crystal & case & theory & remark & initial-state Bader charge of Hf (no core hole) [e] & Bader charge of Hf with the core hole (hole charge included) [e] \\
\hline
hydroxylated m-HfO2(-111) with terminal and bridging OH coverages of 2.3 and 2.3 nm⁻² & surface Hf atom (bonded to 6 O, and to F of the adsorbate; 1.7 Å below the adsorbate-free surface's top heavy atom; Hf-O 2.12 to 2.26 Å, Hf-adsorbate F 1.97 Å; one of 2 alike) beside reacted NF3 (split into FN (on O) and 2 × F (on Hf)), surface concentration Γ = 0.76 nm⁻² & r²SCAN on r²SCAN+rVV10 geometries & other products may be lower & 2.70 & 2.86 \\